r2SCAN+rVV10 run on AlN (10-10) face with all top aluminum sites singly occupied by OH and all top nitrogen sites singly occupied by hydrogen, surface O atom (bonded to Al, and to Ti of the adsorbate; level with the adsorbate-free surface's top heavy atom) beside the adsorbed product of the step O-H* + Ti(NMe2)4 → O-Ti(NMe2)3* + HNMe2, surface coverage 1.08 nm⁻² (remark: the surface is metastable, as it has a lower form; the product may have lower forms) finished: bond length O-Al = 1.72 Å, bond length O-Ti (to the adsorbate) = 1.80 Å
ωB97M-V/SMD//B3LYP-D4 run on intermediate in the aqueous cleavage of the Ge-Si bond of GeH2(OH)-SiH3 (a cluster model of SiGe) by water (helped by NH3), 3 further explicit waters, etchant at 1 mol/L, direct path with no adduct; at this point: with the bond broken and a new group on the center finished: intrinsic atomic orbital charge on the central Ge = 1.17 e, intrinsic atomic orbital charge on the leaving Si = -0.29 e
r2SCAN run on amorphous In-Ga-Zn oxide (In:Ga:Zn = 1:1:4), Ga atom (bonded to 4 O; 3.81 Å from the defect) at an O vacancy (charge +2; the missing O was bonded to 1 Ga and 2 Zn; nearest metals Zn at 2.1 Å, Zn at 2.3 Å, Ga at 2.9 Å, Zn at 3.1 Å and Zn at 3.2 Å) (remark: such values missed their lab check; a learned potential made the glass) finished: quadrupole coupling C_Q of ⁷¹Ga = -13.0 MHz, field-gradient asymmetry η = 0.58
PBEsol run on 2H-WSe2 (P63/mmc), Cl on Se's site next to interstitial H, 2H polytype, at the measured lattice, charge -1, Cs symmetry, local vibrational mode: the 2nd highest of 3 finished: harmonic wavenumber = 1234 cm-1
r2SCAN run on TaB2 (P6/mmm), chromium at an interstitial site (Cr_{i}) (remark: not checked against measurements; the ideal crystal is unstable in this method; it pushes an atom of B off its site) finished: solution energy (against bulk Cr) = 6.82 eV
r2SCAN molecular dynamics run on F-modified Al(100) (9.4 F nm⁻² added to the bare surface), recoil ejection of F from the surface, single trajectory, topmost F bonded to 1 surface Al atom and given 8.417 eV of kinetic energy along the outward normal, 1.27 nm² supercell, T = 0 K finished: rise of the F (at 6.05 fs) = 0.54 Å, rise of the F (at 13.16 fs) = 1.06 Å, rise of the F (at 20.34 fs) = 1.50 Å, rise of the F (at 31.04 fs) = 2.02 Å, rise of the F (at 44.13 fs) = 2.53 Å
G0W0@ωB97X-D3(BJ)//ωB97X-D3(BJ) run on gaseous W(CO)2(PH3), name: dicarbonyl(phosphine)tungsten (remark: not checked against measurements) finished: binding energy of occupied level 1 (counted from the highest, with levels of like energy grouped) = 7.1 eV, binding energy of occupied level 2 (counted from the highest, with levels of like energy grouped) = 7.2 eV, binding energy of occupied level 3 (counted from the highest, with levels of like energy grouped) = 7.5 eV, binding energy of occupied level 4 (counted from the highest, with levels of like energy grouped) = 11.7 eV, binding energy of occupied level 5 (counted from the highest, with levels of like energy grouped) = 13.4 eV, binding energy of occupied level 6 (counted from the highest, with levels of like energy grouped) = 13.6 eV
r2SCAN run on substitutional Ru on the Sc sublattice at the Al3Sc(111)/N-terminated wurtzite AlN(000-1) coincidence interface, one impurity atom per 1.16 nm², near-coincidence match of 4:13 surface cells, in-plane rotation 13.9°, misfit accommodated by straining AlN 3.2% and 3.2% (remark: not checked against measurements; an idealized interface, with no sites tried inside the AlN) finished: segregation energy from a substitutional site in bulk Al3Sc (negative if bound) (most stable site) = -1.27 eV